compound & symmetry & system & functional & remark & result & experiment \\
\hline
α-quartz O₂Si & - & (0001) facet, 7.3 Å film & PBEsol+D3(BJ) & - & VBM depth below vacuum 8.43 eV & O2Si (amorphous): ionisation energy = 9.4 eV \\
tetragonal Ge₂LaMgPt & I4̄m2 & neutral missing La atom, 25-atom cell, from the pure elements & vdW-DF-cx & doubtful: it includes the strain energy of another functional's geometry & formation energy 4.60 eV & - \\
Mg2Pt & I4/mcm & (101) surface, 18.9 Å film & HSE12s & - & WF 3.83 eV & - \\
rhombohedral GePt₂SiTi₂ & R3m & - & PBEsol & doubtful & mean clamped-ion dielectric constant 18.55; direction-averaged n(0) 4.307 & - \\
tetragonal InPt₂Sc₃ & P4/mmm & (110) facet, 9.3 Å film & r2SCAN & - & WF 3.68 eV & - \\
monoclinic Ag₂Al₂STe₃ & C2 & As-for-S substitution, 1 in 4 & HSE06 & - & calculated largest energy gap near the Fermi level 1.304 eV; net magnetic moment of the simulation cell (spin only) 1 μ_B; maximum local spin moment 0.288 μ_B & - \\
monoclinic ordered RuAs₁.₅P₀.₅ & Pm & - & PBE0+SOC & doubtful: the k-points may have missed a band edge, or a crossing of bands & calculated largest energy gap near the Fermi level 1.567 eV; calculated E_LUMO − E_HOMO 1.567 eV & - \\
orthorhombic Br₃F₄IRb₄ & Amm2 & - & SevenNet-l3i5 (machine-learned potential) & - & E_f -1.89 eV per atom & - \\
AlZrTaO6 & P42nm & (100) surface, 4.7 Å film & r2SCAN & - & electron affinity (EA) 3.75 eV & - \\
rhombohedral AgAlAu₄Zn₂ & R3̄m & neutral Zn on the Ag site, 32-atom cell, from the pure elements & HSE06 & doubtful: it includes the strain energy of another functional's geometry & formation energy -0.34 eV & - \\
orthorhombic Al₃Cu₅Pt₄Ta₂Ti₂ & Fmm2 & - & PET-OMat-S (machine-learned potential) & - & average volume per atom 14.7 Å^3/atom & - \\
CaMgSi2P4 & I-4 & - & optB88-vdW & - & direction-averaged hole mass mh (harmonic mean) 0.453 m_0 & - \\
rhombohedral Bi₂NiO₆Pt & R3 & - & PBEsol & - & calculated largest energy gap near the Fermi level 0.424 eV; calculated E_LUMO − E_HOMO 0.424 eV & - \\
trigonal BaK₂O₉Ta₃ & P3̄m1 & - & r2SCAN & - & lattice parameter along the a axis 5.692 Å; unit cell dimension c 6.977 Å & - \\
Ca4Au5Si3 & Cm & Sn substituting for Si (site 3 of 3), 1 in 9 & r2SCAN & - & substitution energy -0.08 eV & - \\
rhombohedral Al₈C₃N₄ & R3̄m & Cl-for-C substitution (4-fold site), 1 in 12 & PBEsol & - & substitution energy 1.14 eV & - \\